Computed values

Crystal; Space group; System; Functional; Remark; Smallest-magnitude principal value of the ¹⁷⁷Hf hyperfine tensor [MHz]; Intermediate-magnitude principal value of the ¹⁷⁷Hf hyperfine tensor [MHz]; ¹⁷⁷Hf HFC principal value Aii (greatest in magnitude) [MHz]
HfO2; Pca21; Y on Hf's site next to Y on Hf's site, charge -1, spin 1/2, about C1 symmetry, nucleus: Hf with 7 O at 2.03 to 2.28 Å, 4.51 Å from the atom with the most spin; DFT-HSE06; "this charge is never the stable one; the electron may be partly the host's own; the isotropic part lacks core polarization"; 0.28; 0.45; 6.91